First-principles data

RaPb2TeSe2 (P-3m1) by r²SCAN => Eb (hydrogenic donor) 0.6 meV, orbit radius of a donor electron in the hydrogenic model 145.3 angstrom, total (electronic + ionic) dielectric constant ε0 for screening of a point charge 84.3
NaAlSe2 (Pna21) by r²SCAN => Eb (hydrogenic donor) 81.09 meV, orbit radius of a donor electron in the hydrogenic model 12.8 angstrom, total (electronic + ionic) dielectric constant ε0 for screening of a point charge 7.0